## Co substituting for Ni at the Σ3 (112)[1-10] symmetric tilt grain boundary in NiAl with the CsCl structure, optimal segregation site, A = 0.80 nm² per solute atom
r2SCAN meta-GGA results
shortest Co-Al distance from the solute: 2.44 Å
shortest Co-Ni distance from the solute: 2.85 Å
Hirshfeld magnetic moment of the Co solute: 1.09 μB
Voronoi volume of the Co solute: 11.7 Å³